First-principles data

Compound  Case  Theory  Remark  Ground-state Bader charge of O [e]
unfunctionalized (10-10) face of ZnO in the wurtzite structure  O atom (bonded to Mo) of intact adsorbed MoO2Cl2, 0.75 nm⁻² coverage  r²SCAN on r²SCAN+rVV10 geometries  partly dissociated, with a bond stretched by over 18%; at best metastable, as a reacted form is lower  -0.73